Calculations on a neutral silver vacancy defect (site 2 of 3) in Ag3Te (C2/m, #12) (32-atom cell, Te-rich) with DFT (PBEsol) yield a formation energy E_f of -0.1 eV.

Calculations on a neutral S vacancy in CsBiSTe (R3m) (28-atom cell, from the pure elements) with PET-MAD-S 1.6+D3(BJ) (machine-learned potential) yield a formation energy E_f of 2.9 eV.